Simulation summary

Calculations on monoclinic CuMgSrF8 [Cm] with HSE06 (remark: doubtful: it includes the strain energy of another functional's geometry) yield a ΔE_mix vs. C2/m Mg2CuF8 and C2/m Sr2CuF8 of 26.53 meV atom⁻¹.